First-principles data

r2SCAN predicts that tetragonal SnI₂·2H₂O in I4̄m2 (remark: or more) has a heaviest principal electron mass of 50 m_e and a largest principal effective mass of holes of 50 m_e. r²SCAN+rVV10 gives β-V₂O₅ (remark: or more) a heaviest principal electron mass of 50 m_e.